Ca<sub>3</sub>SiO (No. 74) was studied in LDA (remark: doubtful: it includes the strain energy of another functional's geometry), where its formation energy from the elements equals -1.7 eV atom⁻¹. K<sub>2</sub>IrBr<sub>5</sub> (No. 123) was studied in PBEsol, where its formation energy from the elements equals -1.1 eV atom⁻¹. Within r2SCAN, PdAg2Sn4 (R-3m) is found to have a formation energy from the elements of -0.1 eV atom⁻¹. InAl<sub>2</sub>P<sub>2</sub>Sb (No. 8) was studied in mBEEF (remark: doubtful: it includes the strain energy of another functional's geometry), where its formation energy from the elements equals -0.4 eV atom⁻¹. TiAsS<sub>4</sub> (No. 10) was studied in r²SCAN+D3(BJ), where its formation energy from the elements equals -0.8 eV atom⁻¹. Within HSE06, Ni<sub>7</sub>Ge (No. 187) (remark: doubtful) is found to have a formation energy from the elements of -0.2 eV atom⁻¹. Within rSCAN, AlGeP (P3m1) is found to have a formation energy from the elements of -0.4 eV atom⁻¹. CaTiSiGeO7 (P1) was studied in TPSS (remark: doubtful: it includes the strain energy of another functional's geometry), where its formation energy from the elements equals -2.7 eV atom⁻¹. Cd<sub>4</sub>SnSe<sub>5</sub> (No. 166) was studied in r2SCAN, where its formation energy from the elements equals -0.6 eV atom⁻¹. Within TM, AgCuBrI (P3m1) (remark: doubtful: it includes the strain energy of another functional's geometry) is found to have a formation energy from the elements of -0.2 eV atom⁻¹. Mg<sub>5</sub>CrNi<sub>2</sub>O<sub>8</sub> (No. 123) was studied in HSE06 (remark: doubtful: it includes the strain energy of another functional's geometry), where its formation energy from the elements equals -2.3 eV atom⁻¹. MgZrTe2 (P63/mmc) was studied in HSE06, where its formation energy from the elements equals -1.0 eV atom⁻¹. Within r²SCAN+rVV10, Ti<sub>2</sub>NbPt (No. 40) is found to have a formation energy from the elements of -0.7 eV atom⁻¹. Within mBEEF, Sc2AuAl (P4/mmm) is found to have a formation energy from the elements of -0.7 eV atom⁻¹. Y<sub>6</sub>In<sub>2</sub>O (No. 225) was studied in r2SCAN, where its formation energy from the elements equals -1.0 eV atom⁻¹. AgIn6Bi (P4/mmm) was studied in PBEsol, where its formation energy from the elements equals 0.0 eV atom⁻¹. Within MACE-MPA-0 (machine-learned potential), CoNiGa<sub>2</sub> (No. 123) (11% unlike-species pairs, P4/mmm ordering) is found to have a formation energy from the elements of -0.3 eV atom⁻¹. Y<sub>3</sub>Ru<sub>2</sub>In (No. 123) was studied in TM, where its formation energy from the elements equals -0.4 eV atom⁻¹. Within MS-PBEl, ZrPdCuIn (No. 216) is found to have a formation energy from the elements of -0.6 eV atom⁻¹. Within r2SCAN, Ba<sub>2</sub>SnOS<sub>3</sub> (No. 71) is found to have a formation energy from the elements of -1.9 eV atom⁻¹. Within PET-OMAD-S (machine-learned potential), Y<sub>2</sub>ZnSnN<sub>4</sub> (No. 6) is found to have a formation energy from the elements of -0.8 eV atom⁻¹. Within optB88-vdW, Ga<sub>3</sub>Al<sub>2</sub>N<sub>3</sub>As<sub>2</sub> (No. 8) (remark: doubtful: it includes the strain energy of another functional's geometry) is found to have a formation energy from the elements of -0.6 eV atom⁻¹. Mn4CoCu7Al4 (P-43m) was studied in PBEsol, where its formation energy from the elements equals -0.1 eV atom⁻¹. KBiSSe (No. 8) was studied in PET-OMAD-S+D3(BJ) (machine-learned potential), where its formation energy from the elements equals -0.9 eV atom⁻¹. In experiments on Co2Si (Pnma), the formation enthalpy is -27.6 kcal/mol (298 K, listed as formation energy). Within SevenNet-l3i5 (machine-learned potential), Co<sub>2</sub>Si (No. 194) is found to have a formation energy from the elements of -0.4 eV atom⁻¹. Within r2SCAN, Hf<sub>5</sub>Fe<sub>4</sub>Au (No. 123) is found to have a formation energy from the elements of -0.2 eV atom⁻¹. TiHfTaSe<sub>6</sub> (No. 156) was studied in optB88-vdW (remark: doubtful: it includes the strain energy of another functional's geometry), where its formation energy from the elements equals -1.1 eV atom⁻¹. Sc<sub>2</sub>Ti<sub>2</sub>BiSb (No. 107) was studied in BLYP (remark: doubtful: it includes the strain energy of another functional's geometry), where its formation energy from the elements equals -0.4 eV atom⁻¹. Within r2SCAN, LuHfTi<sub>2</sub>N<sub>4</sub> (No. 10) is found to have a formation energy from the elements of -2.0 eV atom⁻¹. InGa<sub>2</sub>S<sub>4</sub> (No. 6) was studied in rev-vdW-DF2, where its formation energy from the elements equals -0.6 eV atom⁻¹. trirutile MgBi<sub>2</sub>O<sub>6</sub> was studied in rSCAN (remark: doubtful: it includes the strain energy of another functional's geometry), where its formation energy from the elements equals -1.4 eV atom⁻¹. Within r²SCAN+D3(BJ), CuAsO<sub>4</sub> (No. 12) is found to have a formation energy from the elements of -1.0 eV atom⁻¹.